Calculated properties

compound & system & theory & remark & result \\
\hline
isolated slab with 6 metal-atom layers built from bulk P21/c HfO$_2$ in the (111) orientation & bare film, 1 Hf replaced by La with 1 H at interstitial sites per 49 Å², dopants in the first cation layer & PBEsol on r²SCAN+rVV10 geometries & not checked against measurements & solution energy relative to hexagonal La$_2$O$_3$, H$_2$O and monoclinic HfO$_2$ -1.769 eV per La; vacuum-level step change ΔΔE_vac (doped minus undoped, dopant side minus opposite side) -0.96 eV \\
a free-standing (100) film of 6 cation layers cut from polar orthorhombic (Pca21) ZrO2 & polar axis c, 1×2 cell, bare, doped with 1 La for Zr and 1 F for O per 51 Å² cell, dopants in the second cation layer & LDA on r²SCAN+rVV10 geometries & not checked against measurements & lanthanum dissolution energy (hexagonal La$_2$O$_3$ + HF in, monoclinic ZrO$_2$ + H$_2$O out) -1.251 eV per La; vacuum-level step change ΔΔE_vac (doped minus undoped, dopant side minus opposite side) 0.50 eV \\